DFT results

antifluorite beryllium carbide, $\mathrm{Si_{C}}$, growth conditions giving the lowest defect formation energy by r2SCAN with HSE06 band edges => formation energy with the Fermi level at midgap 4.78 eV
BaZn$_{3}$(BO$_{3}$)$_{2}$F$_{2}$(10$\bar{1}$0) surface [P$\bar{3}$, no. 147], a half layer of BaZn termination above O by DFT-r2SCAN => calculated band gap at the surface 3.96 eV
ScFe4Al8 [I4/mmm], (110) surface, ending in half a plane of Fe over 2 Al by DFT-r2SCAN => surface energy γ 2.06 J m⁻²
zirconium tin silicide Zr$_{5}$Sn$_{3}$Si [P6$_{3}$/mcm, no. 193], (10$\bar{1}$1) facet, Zr$_{2}$Si termination above Sn and, on the other side, Sn termination above Zr by DFT-r2SCAN => surface energy γ̄ (mean of top and bottom surfaces) 1.74 J m⁻², isotropic part of the mean tensile surface stress 1.4 N/m
MoO$_{3}$ (molybdenum trioxide) [Pna2$_{1}$, no. 33], $\mathrm{Ta_{Mo}}$ by r2SCAN with HSE06 band edges => PL band width W(300 K) for electron capture by the 0 state 0.62 eV
monoclinic zirconia [P2$_{1}$/c, no. 14], nearest-neighbor $\mathrm{N_{O}}$–$\mathrm{Nb_{Zr}}$ pair by DFT-r2SCAN => transition level (0/+3) above E$_{v}$ 0.77 eV, acceptor level (-1/0) above E$_{v}$ 3.66 eV, double acceptor level (-2/-1) above E$_{v}$ 4.06 eV
Ca3Ge2As4 [P21/c], As vacancy, site 4e at 0.0 0.56 0.75 by DD-RSH-CAM (remark: further charges may be stable) => donor level (0/+1) above E$_{v}$ 1.23 eV, donor level (0/+1) below E$_{c}$ 0.04 eV
Zr2ON2 [P1] by DFT-r2SCAN => enthalpy of formation -2.40 eV atom⁻¹